DFT results

crystal, symmetry, case, theory, remark, result
monoclinic CaC2N2Se2, C2/c, uniaxial strain ∥ [010]: +2.4%, GGA-PBEsol, -, "E_strained − E_unstrained 1.033 meV/atom; σ (uniaxial, tension positive) 0.759 GPa"
trigonal ZnS (zinc monosulfide), P3m1, -1% (10-10) biaxial strain, DFT-LDA, -, E_strained − E_unstrained 1.765 meV/atom; mean in-plane normal stress in the tension-positive convention -1.524 GPa
trigonal HfSSe, P3m1, +2% (0001) biaxial strain, r2SCAN+D3(BJ), -, E_strained − E_unstrained 9.228 meV/atom; mean in-plane normal stress in the tension-positive convention 3.011 GPa
KAgF2, P63/mmc, -3% biaxial strain in the (11-20) plane, GGA-PBEsol, -, E_strained − E_unstrained 5.455 meV/atom; mean in-plane normal stress in the tension-positive convention -1.806 GPa
tetragonal Si4C3Ge, I-42m, uniaxial strain ∥ [110]: +1%, vdW-DF3-opt2, -, "E_strained − E_unstrained 1.175 meV/atom; σ (uniaxial, tension positive) 3.079 GPa"
monoclinic GaCl (gallium(I) chloride), C2/m, sheared by +3.6% between the [100] and [010] axes, MACE-MPA-0+D3(BJ) (machine-learned potential), doubtful: it relaxed to a cell whose proportions differ from the given one's by over 8%, E_strained − E_unstrained 1.924 meV/atom; shear stress σs 0.588 GPa
SnSi3, P-4m2, +1.5% uniaxial strain along [100], GGA-PBEsol, -, "E_strained − E_unstrained 1.890 meV/atom; σ (uniaxial, tension positive) 1.790 GPa"
monoclinic In2PbBr2I2, C2/m, +0.8% (100) biaxial strain, r²SCAN, -, E_strained − E_unstrained 0.319 meV/atom; mean in-plane normal stress in the tension-positive convention 0.160 GPa
hexagonal intermetallic Ru3Zn, P-6m2, -1% (10-10) biaxial strain, PET-OMat-S (machine-learned potential), -, E_strained − E_unstrained 3.703 meV/atom; mean in-plane normal stress in the tension-positive convention -4.357 GPa
tetragonal Li2CdSnS4 (lithium cadmium tin sulfide), I-42m, "(001) plane strained biaxially by +3%, remaining dimensions unchanged", MACE-MPA-0+D3(BJ) (machine-learned potential), -, E_strained − E_unstrained 11.72 meV/atom; mean in-plane normal stress in the tension-positive convention 2.644 GPa
sphalerite-type cadmium(II) selenide, -, uniaxial strain ∥ [110]: +3%, GGA-PBEsol, -, "E_strained − E_unstrained 3.360 meV/atom; σ (uniaxial, tension positive) 1.281 GPa"
trigonal Na2LiRhH6 (sodium lithium rhodium hydride), P-3m1, "(0001) plane strained biaxially by +1.6%, remaining dimensions unchanged", AM05, -, E_strained − E_unstrained 0.820 meV/atom; mean in-plane normal stress in the tension-positive convention 0.840 GPa
tetragonal PbTa2O6 (lead metatantalate), P4/mmm, uniaxial strain ∥ [001]: +1.5%, r2SCAN+rVV10, -, "E_strained − E_unstrained 3.016 meV/atom; σ (uniaxial, tension positive) 4.525 GPa"
trigonal AlBN2, P3m1, sheared by +4.5% between the [11-20] and [1-100] axes, BLYP, -, E_strained − E_unstrained 5.027 meV/atom; shear stress σs 3.820 GPa
GaAl2P3, P3m1, "+3% uniaxial strain along [0001], other dimensions held", PET-OMAD-S+D3(BJ) (machine-learned potential), -, "E_strained − E_unstrained 8.818 meV/atom; σ (uniaxial, tension positive) 4.680 GPa"
monoclinic Hg3In3As2PSe3, Cm, +3% (010) biaxial strain, HSE, -, E_strained − E_unstrained 19.12 meV/atom; mean in-plane normal stress in the tension-positive convention 2.804 GPa
KAgC2, P4/mmm, -1.5% biaxial strain in the (110) plane, r²SCAN, -, E_strained − E_unstrained 5.996 meV/atom; mean in-plane normal stress in the tension-positive convention -2.792 GPa
rocksaline MgMoN2, -, +1.5% (10-10) biaxial strain, r2SCAN+D3(BJ), -, E_strained − E_unstrained 7.887 meV/atom; mean in-plane normal stress in the tension-positive convention 8.605 GPa
rhombohedral Lu2BiSbO6, R3, "(0001) plane strained biaxially by +1%, remaining dimensions unchanged", MS-B86bl, doubtful, E_strained − E_unstrained 1.892 meV/atom; mean in-plane normal stress in the tension-positive convention 2.146 GPa
wurtzite CdS, P63mc, +0.5% biaxial strain in the (11-20) plane, MACE-MPA-0 (machine-learned potential), -, E_strained − E_unstrained 0.286 meV/atom; mean in-plane normal stress in the tension-positive convention 0.356 GPa
chalcopyrite AgInSe2, I-42d, "-4.5% uniaxial strain along [110], other dimensions held", PET-OMAD-S (machine-learned potential), -, "E_strained − E_unstrained 13.38 meV/atom; σ (uniaxial, tension positive) -3.501 GPa"
orthorhombic LaBrI2, Cmcm, -1.5% (010) biaxial strain, r2SCAN+D3(BJ), -, E_strained − E_unstrained 3.692 meV/atom; mean in-plane normal stress in the tension-positive convention -1.082 GPa
orthorhombic intermetallic YPb2, Cmcm, +1.5% (100) biaxial strain, PET-MAD-S 1.6 (machine-learned potential), -, E_strained − E_unstrained 2.860 meV/atom; mean in-plane normal stress in the tension-positive convention 1.041 GPa
Ca2MgN2, C2/m, +0.5% biaxial strain in the (001) plane, r²SCAN, -, E_strained − E_unstrained 0.425 meV/atom; mean in-plane normal stress in the tension-positive convention 0.772 GPa
gupeiite (triiron silicide), -, uniaxial strain ∥ [001]: -2.4%, HISS, doubtful, "E_strained − E_unstrained -95.48 meV/atom; σ (uniaxial, tension positive) 7.235 GPa"
orthorhombic TeSe3O8, Ama2, "-3% [010] uniaxial strain, lateral dimensions fixed", PET-OMat-S+D3(BJ) (machine-learned potential), -, "E_strained − E_unstrained 1.734 meV/atom; σ (uniaxial, tension positive) -1.276 GPa"
Al6As5Sb, P3m1, "+3% biaxial strain in the (0001) plane, other dimensions held", PET-OMat-S+D3(BJ) (machine-learned potential), -, E_strained − E_unstrained 20.87 meV/atom; mean in-plane normal stress in the tension-positive convention 4.396 GPa
orthorhombic YSF (yttrium sulfofluoride), Pnma, -3% (001) biaxial strain, GGA-PBEsol, -, E_strained − E_unstrained 13.55 meV/atom; mean in-plane normal stress in the tension-positive convention -3.843 GPa
Ga2AsSb, P-4m2, +1.5% biaxial strain in the (001) plane, r²SCAN, -, E_strained − E_unstrained 3.608 meV/atom; mean in-plane normal stress in the tension-positive convention 1.510 GPa
tetragonal SrCaS2 (strontium calcium sulfide), P4/mmm, -1.5% (001) biaxial strain, WC, -, E_strained − E_unstrained 5.778 meV/atom; mean in-plane normal stress in the tension-positive convention -2.401 GPa
monoclinic Sr3CaSe8 (strontium calcium selenide), P2, "+2.4% [001] uniaxial strain, lateral dimensions fixed", r²SCAN, -, "E_strained − E_unstrained 2.848 meV/atom; σ (uniaxial, tension positive) 1.308 GPa"
monoclinic Al2GaB2P5, Cm, "+4.5% [010] uniaxial strain, lateral dimensions fixed", r²SCAN, -, "E_strained − E_unstrained 19.30 meV/atom; σ (uniaxial, tension positive) 7.873 GPa"